DFT results

Task: estimate the r²SCAN+rVV10 result for an O vacancy near the interface of SiO2 on the polar faces of 4H-SiC (5.2 Å into the amorphous SiO2 from interface 1, the Si face, (0001), of 4H-SiC against SiO2, total charge 0, reaction: Si-Si + NH3 → Si-NH2 + H-Si) (remark: one path at one site in one model; an end point may not be fully relaxed; more than one step, with one saddle converged; not checked against measurements).
Answer: transition-state energy relative to the isolated neutral site and gas-phase NH3 0.58 eV